First-principles data

| Formula | Symmetry | Case | Method | Remark | Highest-frequency Γ mode without LO–TO splitting [cm-1] |
|---|---|---|---|---|---|
| rhombohedral KScIn₂Br₆ | No. 146 | - | PBEsol | without LO-TO splitting | 226 |
| orthorhombic CdMgSTe | No. 25 | under biaxial strain of -1.5% in the (100) plane | r2SCAN | without LO-TO splitting | 333 |